| Crystal | Space group | Case | Functional | Remark | Result |
|---|---|---|---|---|---|
| rhombohedral CsAcS2(11-20) surface | No. 160 | 8.8 Å thick | r2SCAN+rVV10 | - | electron affinity 1.41 eV |
| orthorhombic Mn4PdNi5 | No. 47 | - | HSE06 | doubtful: it relaxed to a cell whose proportions differ from the given one's by over 8% | net magnetic moment 2.10 μB/atom |
| rhombohedral FeCo2Ni2(11-20) surface | No. 160 | 4.9 Å thick | PBEsol | - | work function 4.46 eV |
| zinc-blende AlP | - | vanadium-for-aluminum substitution, 1 of 27 replaced | r²SCAN | - | substitution energy 1.18 eV |
| cubic ZnSn2 | No. 225 | neutral tin vacancy (VSn), 24-atom simulation cell, Sn-rich chemical potentials | vdW-DF-cx | doubtful: it includes the strain energy of another functional's geometry | formation energy 0.96 eV |
| rhombohedral Ca2AsI(11-20) surface | No. 166 | 10.8 Å thick | rev-vdW-DF2 | - | ionization energy 4.07 eV |
| orthorhombic FePd3Cu(010) surface | No. 63 | 8.9 Å thick | r²SCAN | - | calculated band gap 0.00 eV |
| cubic TiIrCuAl(110) surface | No. 216 | 6.4 Å thick | PBEsol | - | work function 4.38 eV |
| Ca2BN2F | Pnma | (001) surface, 9.9 Å film | HSE06 | - | ionization energy 5.14 eV |
| tetragonal HfTa4Nb5(110) surface | No. 123 | 9.3 Å thick | r2SCAN+SOC | doubtful: it includes the strain energy of another functional's geometry | surface energy 2.25 J/m2 |
| monoclinic V4CrMo4 | No. 12 | - | r²SCAN | - | density of states within about 0.4 eV of the Fermi level 0.711 states/eV per atom; energy of mixing from V4Mo5 and V4Cr5 in the C2/m structure 23.06 meV/atom |
| orthorhombic InMnF3(100) surface | No. 40 | 8.1 Å thick | HSE06 | not the ground state | surface energy 0.18 J/m2 |
| tetragonal TiTaGe(001) surface | No. 139 | 7.1 Å thick | MGGAC | - | density of states within about 0.2 eV of the Fermi level 0.690 states/eV per atom |
| MgZn7O8 | I-42m | neutral Zn vacancy (site 2 of 3), 32-atom cell | HSE06 | - | calculated widest gap near the Fermi level 1.320 eV; calculated gap between filled and empty levels 0.962 eV; net spin moment of the cell 2 μB; largest spin moment on one atom 0.453 μB |
| hexagonal Pd2Sn | No. 189 | lead-for-tin substitution (PbSn) (11-fold site), 11.1% Pb doping | r²SCAN | doubtful | density of states within about 0.4 eV of the Fermi level 0.285 states/eV per atom |
| trigonal ordered K0.5Na0.5CdSb | No. 164 | barium-for-potassium substitution (BaK), 1 of 4 replaced | SCAN+rVV10 | doubtful: it includes the strain energy of another functional's geometry | substitution energy -1.03 eV |